According to PBE, C3 N1 Ta2 W2 (space group Fmm2) (-4.5% biaxial strain in the (001) plane) has a computed band gap of 0.00 eV.
According to PBE, Co1 P1 Tb4 (space group P4/mcc) has a volume of 24.1 Å³ per atom.